DFT results

With hybrid DFT (HSE06), we obtain for tetragonal MgScTa [I4mm] a calculated band gap of 0.0 eV. Calculations on monoclinic O12Pb2Y5 [C2/m] with DFT (r2SCAN) yield a volume of 14 Å³ per atom. With AM05, we obtain for tetragonal CuFeGa2Ir2Ti2 [P-4m2] (remark: doubtful: it includes the strain energy of another functional's geometry) an energy of formation of -0.6 eV per atom. With DFT (r2SCAN), we obtain for monoclinic ordered In0.5Ga0.5P0.75Sb0.25 [Cm] (+3% (010) biaxial strain) a volume of 26 Å³ per atom.